DFT results

r²SCAN + T-matrix gives a Mo_B center in c-boron arsenide (charge +1, 2 unpaired electrons) (remark: not checked against measurements; leaves out scattering by the defect's spin or reorientation) a resonance frequency for phonon scattering of 2.6 THz. rev-vdW-DF2//r²SCAN+rVV10 predicts that the reaction [C5H6O2]H* + Ru(EtCp)(dmpd) → [C5H6O2]Ru(EtCp)* + Hdmpd (Ru(EtCp)(dmpd) = (2,4-dimethylpentadienyl)(ethylcyclopentadienyl)ruthenium) at a full inhibitor layer of acetylacetone (enol) (bound by Hacac → C5H7O2* + ½ H2; 2.5 per nm²), less one molecule per cell, on Ru(0001) (clean surface) (1.57 nm² cell) (remark: not checked against measurements) has an apparent activation energy relative to the separated reactants of 1.43 eV, an activation barrier from the adsorbed state of 2.31 eV, a ΔE_rxn (separated reactants → adsorbed products) of 0.57 eV and an energy of the separated products relative to the separated reactants of 1.87 eV.